rev-vdW-DF2 predicts that SiHI2 adsorbed on Si-terminated TaSi2(10-12) precovered with 15.7 F per nm² (1.53 nm² cell) (remark: the surface itself rearranges; the layer rearranges into a lower form than its reference; the layer has a lower arrangement that the search missed; the search may have missed a lower arrangement of the layer; may include a further rebuilding of the surface) has a Bader charge on the adsorbate (net) of 0.24 e, an adsorbate-induced work function change of -0.25 eV and an ω_max of the adsorbate (harmonic) of 2202 cm^-1.

r2SCAN+rVV10 predicts that BCl3 adsorbed on α-cristobalite SiO2(101) with 4.9 Cl per nm² (coverage 0.61 per nm², intact) has a Bader charge on the adsorbate (net, positive for electron loss) of 0.00 e and a vacuum level shift upon adsorption of 0.01 eV.

r2SCAN+rVV10 predicts that SiI4 on clean monoclinic HfO2(-111) (coverage 0.76 per nm², intact) (remark: at best metastable, as a reacted form is lower in r2SCAN+rVV10) has a Bader charge on the adsorbate (net, positive for electron loss) of 0.07 e and a vacuum level shift upon adsorption of -0.38 eV.

rev-vdW-DF2 predicts that TiCp2 adsorbed on Si/Ti-terminated C54-TiSi2(131) (axes a < b < c) (remark: an adsorbate's ring lies on the surface, and has nearly left its metal) has a Bader charge on the adsorbate (net) of 0.04 e, an adsorption-induced work function change at a coverage of one adsorbate per 1.84 nm² of -0.52 eV and an ω_max of the adsorbate (harmonic) of 3142 cm^-1.

rev-vdW-DF2 gives MoO2Cl2 adsorbed on Mo(321) with an Si precoverage of 5.4 nm⁻² (1.11 nm² cell) (remark: it may split as it lands) a Bader charge on the adsorbate (net) of -2.44 e, an adsorbate-induced work function change of 0.30 eV and an ω_max of the adsorbate (harmonic) of 626 cm^-1.

r2SCAN+rVV10 predicts that HNMe2 adsorbed on fluorinated wurtzite ZnO(0001), with 5.6 bridging F per nm² (coverage 0.92 per nm², intact) (remark: the slab has an unscreened polarization field; a bond of the surface opens) has a Bader charge on the adsorbate (net, positive for electron loss) of 0.15 e and a vacuum level shift upon adsorption of -0.38 eV.

rev-vdW-DF2 predicts that CoCp(CO)2 adsorbed on Si-terminated CoSi2(111) precovered with 6.1 Co per nm² (1.49 nm² cell) (remark: an adsorbed state may be short-lived; it may split as it lands) has a Bader charge on the adsorbate (net) of -0.40 e, an adsorbate-induced work function change of 0.02 eV and an ω_max of the adsorbate (harmonic) of 3140 cm^-1.

rev-vdW-DF2 predicts that O3 adsorbed on Ru(0001) precovered with 3.1 Me-amd per nm² (1.59 nm² cell, Me-amd: N,N'-dimethylacetamidinate) (remark: includes a transfer of charge that depends on the cell, and is probably overstated; an adsorbed state may be short-lived; only a state on top of the layer, and a chemisorbed one may have been missed; it may split as it lands) has a Bader charge on the adsorbate (net) of -0.79 e, an adsorbate-induced work function change of 1.19 eV and an ω_max of the adsorbate (harmonic) of 983 cm^-1.

r2SCAN+rVV10 predicts that adsorbed dimethylamine on an adsorbate-free GaP(110) surface (coverage 0.80 per nm², intact) has a Bader charge on the adsorbate (net, positive for electron loss) of 0.11 e and a vacuum level shift upon adsorption of -0.81 eV.

rev-vdW-DF2 gives NiCp(NO) adsorbed on Si-terminated NiSi2(111) precovered with 7.8 H per nm² (1.15 nm² cell) (remark: the layer rearranges into a higher form than its reference, and a lower one may exist) a Bader charge on the adsorbate (net) of -1.76 e, an adsorbate-induced work function change of -0.40 eV and an ω_max of the adsorbate (harmonic) of 3157 cm^-1.